Calculated properties

In experiments on AlPO4 (berlinite, P3121), the density is 2.64 g/cm³. When cristobalite-type AlPO4 in I-4 is calculated with DFT (PBE), the a is 5.090 Å, the c-axis length is 7.455 Å, the ρ is 2.096 g/cm3 and the mean NN distance is 1.573 Å.